We ran r²SCAN on HfCu4Au (space group F-43m) and found that its compression modulus is 174 GPa.

We ran r2SCAN+rVV10 on monoclinic AgBiW₂O₈ (space group C2/m) and found that its heat of formation is -1.92 eV per atom.

We ran r²SCAN on Bi in dilute solid solution in tetragonal Fe₃Ir₄ (space group I4/mmm) and found that its Bi solution energy E_sol is 1.52 eV, its E_sol(Bi) at the solubility limit is 1.59 eV and its volume change per Bi solute atom is 9.9 Å³.

When Ag8Hg3PtGe4Te8S8 (space group C2) is calculated with r²SCAN, the compression modulus is 46 GPa.

We ran r²SCAN on the (10-11) surface of AlB2-type ScB2 (space group P6/mmm) and found that its r²SCAN adsorption energy E_ads of molecularly adsorbed CH₄ is -0.15 eV.

We ran r²SCAN on cubic NbSi (space group Fm-3m) (spin polarisation off) and found that its crystallographic density Dx is 5.92 g/cm3, its cohesive energy is 5.79 eV per atom and its total DOS at the Fermi energy is 0.63 per eV per atom.

We ran r2SCAN+rVV10 on the (210) face of orthorhombic LaGe (space group Pnma) and found that its electron work function is 3.26 eV.

When tetragonal Ba₄Hf₃S₁₀ (space group I4/mmm) is calculated with r2SCAN+rVV10, the shear elastic modulus is 39 GPa and the Young's modulus (Y) is 99 GPa.

When the (010) face of monoclinic CdZn₂O₃ (space group Cc) is calculated with r²SCAN, the NO adsorption energy with the functional used in this calculation is 3.01 eV.

When tetragonal Pb₂BrClF₂ (space group P4mm) is calculated with r2SCAN+rVV10, the heat of formation is -1.98 eV per atom.

We ran r²SCAN on orthorhombic Sc₆Ni₂Ge (space group Immm) and found that its crystallographic density Dx is 4.34 g/cm3, its decomposition energy (negative if stable) is 41 meV atom⁻¹, its cohesive energy is 4.61 eV per atom and its total DOS at the Fermi energy is 0.62 per eV per atom.

When a neutral O vacancy (V_{O}) in trirutile CoTa₂O₆ (O-rich chemical potentials) is calculated with r²SCAN, the energy of formation is 6.11 eV.